r2SCAN+U shifted to the HSE06 gap run on La2MgNiO6 in C2/m finished: direct absorption edge (α = 1 μm⁻¹) = 3.06 eV, calculated absorption edge offset above E_g = 0.39 eV, direct absorption edge (α = 10 μm⁻¹) = 3.41 eV, optical absorption coefficient for vertical transitions at a wavelength of 589 nm = 0.00 per μm, ideal solar cell efficiency η (thickness L = 0.5 μm, direct absorption) = 3.4 %
r2SCAN shifted to the HSE06 gap run on triclinic F17Sr4Y3 in P1, #1 finished: direct absorption edge (α = 1 μm⁻¹) = 9.43 eV, calculated absorption edge offset above E_g = 0.68 eV, direct absorption edge (α = 10 μm⁻¹) = 10.48 eV, optical absorption coefficient for vertical transitions at a wavelength of 589 nm = 0.00 per μm, ideal solar cell efficiency η (thickness L = 0.5 μm, direct absorption) = 0.0 %
r2SCAN+U shifted to the HSE06 gap run on orthorhombic AgCl4LiMn in Imma, #74 finished: direct absorption edge (α = 1 μm⁻¹) = 4.73 eV, calculated absorption edge offset above E_g = 0.35 eV, direct absorption edge (α = 10 μm⁻¹) = 5.53 eV, optical absorption coefficient for vertical transitions at a wavelength of 589 nm = 0.00 per μm, ideal solar cell efficiency η (thickness L = 0.5 μm, direct absorption) = 0.0 %
r2SCAN+rVV10 shifted to the HSE06 gap run on rhombohedral Br6InK2Tl in R3, #146 finished: direct absorption edge (α = 1 μm⁻¹) = 3.35 eV, calculated absorption edge offset above E_g = 0.37 eV, direct absorption edge (α = 10 μm⁻¹) = 3.37 eV, optical absorption coefficient for vertical transitions at a wavelength of 589 nm = 0.00 per μm, ideal solar cell efficiency η (thickness L = 0.5 μm, direct absorption) = 1.7 %
r2SCAN shifted to the HSE06 gap run on K2SrPa2O7 in I4/mmm finished: direct absorption edge (α = 1 μm⁻¹) = 5.60 eV, calculated absorption edge offset above E_g = 0.43 eV, direct absorption edge (α = 10 μm⁻¹) = 6.07 eV, optical absorption coefficient for vertical transitions at a wavelength of 589 nm = 0.00 per μm, ideal solar cell efficiency η (thickness L = 0.5 μm, direct absorption) = 0.0 %
r2SCAN shifted to the HSE06 gap run on rhombohedral KO12Ti2V3 in R-3c, #167 finished: direct absorption edge (α = 1 μm⁻¹) = 3.81 eV, calculated absorption edge offset above E_g = 0.25 eV, direct absorption edge (α = 10 μm⁻¹) = 4.25 eV, optical absorption coefficient for vertical transitions at a wavelength of 589 nm = 0.00 per μm, ideal solar cell efficiency η (thickness L = 0.5 μm, direct absorption) = 0.3 %
r2SCAN shifted to the HSE06 gap run on Na4Ru(NO2)6·H2O in C2/c finished: direct absorption edge (α = 1 μm⁻¹) = 3.95 eV, calculated absorption edge offset above E_g = 0.04 eV, direct absorption edge (α = 10 μm⁻¹) = 4.04 eV, optical absorption coefficient for vertical transitions at a wavelength of 589 nm = 0.00 per μm, ideal solar cell efficiency η (thickness L = 0.5 μm, direct absorption) = 0.1 %
r2SCAN shifted to the HSE06 gap run on orthorhombic CdLi2O4Si in Pnma, #62 finished: direct absorption edge (α = 1 μm⁻¹) = 5.29 eV, calculated absorption edge offset above E_g = 0.68 eV, direct absorption edge (α = 10 μm⁻¹) = 5.77 eV, optical absorption coefficient for vertical transitions at a wavelength of 589 nm = 0.00 per μm, ideal solar cell efficiency η (thickness L = 0.5 μm, direct absorption) = 0.0 %
r2SCAN shifted to the HSE06 gap run on monoclinic BaCuNa2O8V2 in C2/c, #15 finished: direct absorption edge (α = 1 μm⁻¹) = 3.92 eV, calculated absorption edge offset above E_g = 0.00 eV, direct absorption edge (α = 10 μm⁻¹) = 4.69 eV, optical absorption coefficient for vertical transitions at a wavelength of 589 nm = 0.00 per μm, ideal solar cell efficiency η (thickness L = 0.5 μm, direct absorption) = 0.1 %
r2SCAN shifted to the HSE06 gap run on orthorhombic Bi3Cl2O4Rb in Amm2, #38 finished: direct absorption edge (α = 1 μm⁻¹) = 3.82 eV, calculated absorption edge offset above E_g = 0.26 eV, direct absorption edge (α = 10 μm⁻¹) = 4.60 eV, optical absorption coefficient for vertical transitions at a wavelength of 589 nm = 0.00 per μm, ideal solar cell efficiency η (thickness L = 0.5 μm, direct absorption) = 0.3 %
r2SCAN shifted to the HSE06 gap run on Ba3(PO4)2 in R-3m finished: direct absorption edge (α = 1 μm⁻¹) = 7.38 eV, calculated absorption edge offset above E_g = 0.38 eV, direct absorption edge (α = 10 μm⁻¹) = 7.55 eV, optical absorption coefficient for vertical transitions at a wavelength of 589 nm = 0.00 per μm, ideal solar cell efficiency η (thickness L = 0.5 μm, direct absorption) = 0.0 %
r2SCAN+rVV10 shifted to the HSE06 gap run on monoclinic CaBr2·2H2O in C2/m, #12 finished: direct absorption edge (α = 1 μm⁻¹) = 6.07 eV, calculated absorption edge offset above E_g = 0.13 eV, direct absorption edge (α = 10 μm⁻¹) = 6.60 eV, optical absorption coefficient for vertical transitions at a wavelength of 589 nm = 0.00 per μm, ideal solar cell efficiency η (thickness L = 0.5 μm, direct absorption) = 0.0 %
r2SCAN+rVV10 shifted to the HSE06 gap run on trigonal AgBr8Ga2In in P-3, #147 finished: direct absorption edge (α = 1 μm⁻¹) = 4.30 eV, calculated absorption edge offset above E_g = 0.51 eV, direct absorption edge (α = 10 μm⁻¹) = 4.64 eV, optical absorption coefficient for vertical transitions at a wavelength of 589 nm = 0.00 per μm, ideal solar cell efficiency η (thickness L = 0.5 μm, direct absorption) = 0.0 %
r2SCAN+U shifted to the HSE06 gap run on orthorhombic NiO3Te in Pnma, #62 finished: direct absorption edge (α = 1 μm⁻¹) = 3.93 eV, calculated absorption edge offset above E_g = 0.13 eV, direct absorption edge (α = 10 μm⁻¹) = 4.26 eV, optical absorption coefficient for vertical transitions at a wavelength of 589 nm = 0.00 per μm, ideal solar cell efficiency η (thickness L = 0.5 μm, direct absorption) = 0.1 %
r2SCAN+U shifted to the HSE06 gap run on YFe2CmO6 in Pmc21 finished: direct absorption edge (α = 1 μm⁻¹) = 3.68 eV, calculated absorption edge offset above E_g = 0.03 eV, direct absorption edge (α = 10 μm⁻¹) = 3.85 eV, optical absorption coefficient for vertical transitions at a wavelength of 589 nm = 0.00 per μm, ideal solar cell efficiency η (thickness L = 0.5 μm, direct absorption) = 0.6 %
r2SCAN shifted to the HSE06 gap run on monoclinic AgF8K4Rb3 in C2/m, #12 finished: direct absorption edge (α = 1 μm⁻¹) = 6.92 eV, calculated absorption edge offset above E_g = 1.65 eV, direct absorption edge (α = 10 μm⁻¹) = 7.48 eV, optical absorption coefficient for vertical transitions at a wavelength of 589 nm = 0.00 per μm, ideal solar cell efficiency η (thickness L = 0.5 μm, direct absorption) = 0.0 %